Computed values

near-interface V_As in a pseudomorphic In<sub>0.5</sub>Ga<sub>0.5</sub>P/GaAs(001) heterostructure, 4.9 Å from interface 1 on the GaAs side, site with 4 Ga neighbors by TASK (remark: one site in one model; a metastable level in HSE06; the defect moves or rebonds away from this site; not converged with the cell's size; the same calculation in HSE06 missed its lab check) -> transition level above valence band of GaAs (-1/-2) 1.01 eV, transition level above valence band of GaAs (-2/-3) 0.58 eV